Compound; System; Theory; Remark; Core-level N 1s binding-energy shift (relative to N bonded to 2 C and Si in gaseous SiMe3(NC4H8)) [eV]
amorphous SiO₂ surface at a coverage of 4.1 OH per nm²; "N atom (in C6H14NSi; bonded to 2 C and Si; accepting an H bond from O) of the adsorbed product of the step O-H* + SiMe3(NC4H8) → O-SiMe2(NC4H8)* + CH4, areal coverage of 0.69 per square nanometer"; PBEsol ΔSCF on r²SCAN+rVV10 geometries; "not checked against measurements; one small patch, and a learned potential made the glass; the surface is metastable, as it has a lower form; the product may have lower forms"; 0.84